Simulation summary

compound & case & functional & remark & log10 of the rate of crossing the barrier in s⁻¹ (from the gas at 1 Torr, per free site, 25 °C) & log10 of the rate of crossing the barrier in s⁻¹ (from the gas at 1 Torr, per free site, 250 °C) & log10 of the rate of crossing the barrier in s⁻¹ (from the gas at 1 Torr, per free site, 600 °C) & log10 of the rate constant of crossing the barrier in s⁻¹ (from the adsorbed state, 25 °C) & log10 of the rate constant of crossing the barrier in s⁻¹ (from the adsorbed state, 250 °C) & log10 of the rate constant of crossing the barrier in s⁻¹ (from the adsorbed state, 600 °C) \\
\hline
α-cristobalite SiO2(101) with 4.9 OCH3 per nm² & etch step (*O)3Si(OCH3) + H2O(g) → (*O)2Si(OCH3)(OH) + *OH (H2O breaking the Si-O back bond), 1.63 nm² cell & transition-state theory on HSE06-D3(BJ)//r²SCAN+rVV10 with a CCSD(T) cluster correction & r2SCAN+rVV10 missed its lab check on barriers & -24.5 & -13.3 & -7.1 & -19.6 & -6.2 & 0.9 \\